Relaxed structures from a DFT study of interstitial Ni in YAl3N4 (Cm)

They can include metastable forms and reference structures, such as a clean host or a free molecule. Learned potentials proposed many of the starting structures, and made any amorphous part.

A periodic cell (Al27N36NiY9), relaxed in DD-RSH-CAM with forces of up to 0.24 eV/Å left:
73
Lattice="0 -9.8123 0 9.1326 0 5.0285 -8.6343 -4.9061 5.0669" pbc="T T T"
Y -0.082 -6.517 0.069
Y -0.145 -3.3 0.142
N 0.206 -8.192 1.338
N 0.523 -4.934 1.346
N 0.406 -1.647 1.333
Al 2.22 -4.899 2.002
Al 2.128 -1.614 1.988
Al 1.921 -8.169 2.076
Ni -2.236 -4.098 2.227
Al -1.217 -8.202 2.507
Al -0.292 -5.038 2.943
Al -0.401 -1.632 2.926
N 4.627 -4.877 3.25
N 4.628 -1.575 3.278
N 4.77 -8.149 3.368
N -1.048 -9.809 3.52
N -0.942 -3.324 3.518
N -0.937 -6.668 3.572
N -4.758 -12.999 3.892
N -4.675 -9.777 3.935
N -4.671 -6.479 3.927
N 1.24 -11.424 3.987
N 1.443 -8.209 4.006
N 1.3 -4.958 4.031
Al 6.21 -4.843 4.347
Al 6.335 -8.139 4.416
Al -5.562 -4.84 4.449
Al 6.186 -1.588 4.402
Al -5.586 -11.4 4.474
Al -5.556 -8.13 4.452
Al 0.495 -9.707 4.651
Al 0.556 -6.683 4.708
Al 0.573 -3.285 4.759
Y -2.67 -6.467 4.899
Y -2.734 -3.232 4.855
Y 3.273 -11.331 5.05
Y -2.708 -9.763 4.969
Y 3.346 -8.122 5.043
Y 3.321 -4.877 5.071
Y 9.073 -0.034 5.062
N 5.5 -11.352 6.185
N 5.558 -4.825 6.193
N -2.532 -11.435 6.26
N -2.52 -8.096 6.271
N -2.541 -4.834 6.26
N 3.036 -3.194 6.303
N 3.183 -9.695 6.412
N 3.214 -6.529 6.401
N -5.698 -11.488 6.494
N -5.652 -8.14 6.453
N 6.008 -8.12 6.52
N -5.736 -4.843 6.479
N 0.058 -13.051 6.615
N 0.074 -9.757 6.574
N 0.102 -6.521 6.598
Al 4.772 -3.11 7.03
Al -0.902 -11.404 7.135
Al 4.935 -9.772 7.08
Al 4.958 -6.467 7.091
Al -0.909 -4.872 7.143
Al -0.899 -8.12 7.154
Al -3.97 -11.461 7.416
Al -3.966 -8.11 7.402
Al -3.989 -4.842 7.408
Al 1.765 -13.029 7.583
Al 1.791 -9.736 7.577
Al 1.819 -6.517 7.582
N 1.927 -4.86 8.545
N 1.892 -11.385 8.562
N 1.881 -8.124 8.619
N -1.466 -14.699 8.989
N -1.475 -11.374 8.979
N -1.515 -8.12 8.971

A periodic cell (Al27N36NiY9, charge -1, net moment 1 μB), relaxed in DD-RSH-CAM:
73
Lattice="0 -9.8123 0 9.1326 0 5.0285 -8.6343 -4.9061 5.0669" pbc="T T T"
N 0.06 -8.192 1.439
N 0.197 -4.942 1.366
N 0.194 -1.629 1.364
N 2.749 -9.742 2.417
N 2.749 -6.637 2.415
Al 1.741 -4.931 2.407
N 2.756 -3.283 2.367
Al 1.739 -1.636 2.405
Al -1.426 -8.191 2.532
Al 1.534 -8.192 2.54
Al -1.324 -4.928 2.475
Al -1.324 -1.641 2.475
Al 4.68 -9.8 2.661
Al 4.681 -6.582 2.661
Al 4.642 -3.286 2.656
Al -5.472 -8.182 3.297
N -1.301 -3.284 3.433
N -1.401 -9.846 3.51
N -1.399 -6.533 3.51
N 4.943 -1.635 3.55
N -4.638 -9.804 3.626
N 4.979 -8.191 3.59
N -4.633 -6.561 3.628
N 4.942 -4.935 3.551
N -4.553 -3.277 3.586
Al -5.515 -11.475 3.782
Al -5.513 -4.895 3.783
N 1.031 -11.438 4.175
N 1.032 -4.94 4.177
N 0.945 -8.189 4.276
Al 6.533 -8.19 4.536
Al 6.517 -4.928 4.487
Al 6.517 -1.637 4.488
Al 0.153 -9.843 4.625
Al 0.154 -6.536 4.625
Al 0.237 -3.283 4.562
Y 3.153 -8.192 4.783
Y 3.173 -4.951 4.837
Y 3.172 -1.62 4.832
Y -2.806 -13.098 5.046
Y -8.364 -11.497 5.077
Y -2.953 -9.838 5.094
Y -8.419 -8.193 5.068
Y -2.95 -6.547 5.096
Y -8.361 -4.886 5.078
Ni -5.564 -13.082 5.906
N 3.354 -9.778 6.236
N 3.358 -6.61 6.242
N 3.367 -3.284 6.173
N -2.641 -11.475 6.417
N -2.672 -8.194 6.41
N -2.642 -4.908 6.417
N 6.131 -4.915 6.403
N 6.13 -1.65 6.405
N -0.084 -9.832 6.545
N 6.079 -8.189 6.46
N -0.085 -6.547 6.545
N -0.06 -3.283 6.498
Al 5.156 -3.282 6.83
Al 5.163 -9.867 6.859
Al 5.167 -6.509 6.861
Al -0.926 -11.47 7.177
Al 1.71 -9.839 7.221
Al -0.955 -8.19 7.166
Al 1.709 -6.539 7.222
Al -0.927 -4.907 7.177
Al 1.755 -3.283 7.196
N 1.903 -11.464 8.139
N 1.904 -4.913 8.139
N 1.867 -8.188 8.19
N -1.209 -11.466 9.076
N -1.238 -8.188 9.064
N -1.207 -4.911 9.076

A periodic cell (Al27N36NiY9, charge -2), relaxed in DD-RSH-CAM with forces of up to 0.11 eV/Å left:
73
Lattice="0 -9.8123 0 9.1326 0 5.0285 -8.6343 -4.9061 5.0669" pbc="T T T"
N 0.19 -4.951 1.356
N 0.19 -1.622 1.356
N 0.028 -8.194 1.459
N 2.757 -3.286 2.339
Al 1.727 -4.942 2.399
Al 1.727 -1.63 2.4
N 2.741 -9.737 2.475
Al -1.458 -8.191 2.535
N 2.742 -6.649 2.455
Al -1.34 -4.931 2.47
Al -1.339 -1.638 2.471
Al 4.681 -9.788 2.65
Al 1.501 -8.196 2.561
Al 4.685 -6.595 2.647
Al 4.657 -3.285 2.644
Al -5.459 -8.182 3.431
N -4.472 -3.276 3.433
N -1.319 -3.285 3.432
N -1.413 -9.847 3.518
N -1.413 -6.532 3.516
N 4.952 -4.939 3.522
N 4.955 -1.632 3.523
N 4.985 -8.19 3.594
N -4.665 -9.833 3.662
N -4.66 -6.532 3.664
Al -5.513 -11.601 3.915
Al -5.514 -4.765 3.922
N 1.011 -11.445 4.163
N 1.016 -4.937 4.163
N 0.928 -8.19 4.294
Al 6.538 -8.19 4.548
Al 6.526 -4.947 4.467
Al 6.526 -1.619 4.468
Al 0.146 -9.849 4.632
Al 0.147 -6.531 4.631
Al 0.215 -3.286 4.563
Y 3.152 -8.19 4.782
Y 3.169 -4.964 4.801
Y 3.164 -1.603 4.793
Y -2.887 -13.099 5.017
Y -8.328 -11.523 5.077
Y -2.958 -9.848 5.098
Y -8.439 -8.193 5.064
Y -2.955 -6.537 5.099
Y -8.324 -4.864 5.076
Ni -5.636 -13.072 5.964
N 3.353 -3.281 6.079
N 3.35 -9.791 6.211
N 3.354 -6.593 6.216
N -2.623 -11.49 6.413
N -2.654 -8.193 6.397
N -2.626 -4.894 6.415
N 6.138 -4.933 6.364
N 6.14 -1.631 6.366
N 6.055 -8.189 6.475
N -0.032 -3.284 6.495
N -0.06 -9.838 6.555
N -0.063 -6.541 6.554
Al 5.154 -3.28 6.738
Al 5.123 -9.877 6.88
Al 5.127 -6.498 6.884
Al -0.907 -11.486 7.173
Al 1.755 -9.854 7.239
Al -0.935 -8.189 7.154
Al 1.754 -6.52 7.238
Al -0.909 -4.892 7.174
Al 1.796 -3.282 7.18
N 1.932 -11.476 8.142
N 1.933 -4.899 8.137
N 1.892 -8.187 8.212
N -1.243 -8.189 9.047
N -1.191 -11.477 9.072
N -1.19 -4.9 9.072

A periodic cell (Al27N36NiY9, charge -2), relaxed in DD-RSH-CAM with forces of up to 0.13 eV/Å left:
73
Lattice="0 -9.8123 0 9.1326 0 5.0285 -8.6343 -4.9061 5.0669" pbc="T T T"
N 0.197 -4.951 1.365
N 0.194 -1.623 1.363
N 0.036 -8.194 1.456
N 2.757 -3.285 2.35
Al 1.725 -4.937 2.425
Al 1.723 -1.634 2.422
N 2.741 -9.755 2.533
Al -1.454 -8.191 2.533
N 2.743 -6.627 2.531
Al -1.338 -4.929 2.471
Al -1.339 -1.639 2.472
Al 1.499 -8.195 2.572
Al 4.683 -9.795 2.661
Al 4.686 -6.587 2.661
Al 4.656 -3.285 2.651
Al -5.459 -8.182 3.375
N -4.481 -3.279 3.441
N -1.324 -3.284 3.434
N -1.42 -9.848 3.517
N -1.418 -6.531 3.515
N 4.965 -4.933 3.533
N 4.965 -1.637 3.532
N -4.657 -9.822 3.631
N 4.993 -8.191 3.594
N -4.651 -6.544 3.634
Al -5.504 -11.565 3.851
Al -5.503 -4.806 3.853
N 0.999 -11.449 4.18
N 1 -4.931 4.183
N 0.914 -8.19 4.302
Al 6.548 -8.19 4.541
Al 6.539 -4.943 4.473
Al 6.539 -1.622 4.473
Al 0.134 -9.849 4.636
Al 0.135 -6.531 4.635
Al 0.205 -3.284 4.572
Y 3.147 -8.189 4.769
Y 3.166 -4.964 4.795
Y 3.163 -1.604 4.79
Y -2.885 -13.098 5.023
Y -8.315 -11.513 5.078
Y -2.971 -9.85 5.096
Y -8.425 -8.194 5.067
Y -2.965 -6.535 5.096
Y -8.312 -4.872 5.078
Ni -5.618 -13.072 5.973
N 3.356 -3.282 6.088
N 3.35 -9.787 6.211
N 3.354 -6.597 6.217
N -2.63 -11.487 6.415
N -2.665 -8.194 6.395
N -2.633 -4.897 6.416
N 6.142 -4.933 6.366
N 6.142 -1.632 6.368
N 6.066 -8.189 6.46
N -0.044 -3.283 6.503
N -0.072 -9.837 6.556
N -0.075 -6.542 6.555
Al 5.16 -3.282 6.739
Al 5.136 -9.869 6.861
Al 5.14 -6.506 6.863
Al -0.913 -11.482 7.175
Al 1.741 -9.85 7.228
Al -0.944 -8.19 7.154
Al 1.739 -6.526 7.228
Al -0.914 -4.895 7.176
Al 1.786 -3.282 7.172
N 1.927 -11.473 8.128
N 1.928 -4.902 8.126
N 1.887 -8.187 8.203
N -1.181 -11.476 9.073
N -1.228 -8.189 9.05
N -1.18 -4.901 9.073
